With HSE06, we obtain for an O vacancy with added 2 F near the interface of amorphous SiO2 on amorphous InGaZnO4 (6.4 Å into the amorphous InGaZnO4 from interface 1) (remark: one site in one model; a nearby site is lower; a lower state of another sort isn't counted; a lower structure may be missing; not checked against measurements) a binding energy relative to 2 separated F interstitials 5.1 Å deep in amorphous InGaZnO4 (positive for binding), with the Fermi level at the a-InGaZnO4 VBM of 2.74 eV and a binding energy of 2 F atoms relative to separate interstitials 5.1 Å into amorphous InGaZnO4 (positive if bound), Fermi level in the middle of the amorphous InGaZnO4 band gap of 2.74 eV.